r²SCAN run on Mg3Pd2Cu (space group P4/mmm) finished: mean net atomic charge of Mg from Bader analysis = 1.57 e, mean net atomic charge of Pd from Bader analysis = -1.65 e, mean net atomic charge of Cu from Bader analysis = -1.42 e
r²SCAN run on Sc2Nb3Ge4 (space group Pnma) finished: mean net atomic charge of Sc from Bader analysis = 1.52 e, mean net atomic charge of Nb from Bader analysis = 0.77 e, mean net atomic charge of Ge from Bader analysis = -1.34 e